First-principles data

Crystal & Case & Theory & net magnetic moment of the defect with charge +3 [Bohr magnetons] & net magnetic moment of the defect with charge +2 [Bohr magnetons] & net magnetic moment of the defect with charge +1 [Bohr magnetons] & net magnetic moment of the defect with charge -1 [Bohr magnetons] \\
\hline
periclase (MgO) & Ti$_{Mg}$–Ga$_{Mg}$ pair & hybrid DFT (HSE06) & 0 & 1 & 2 & 2 \\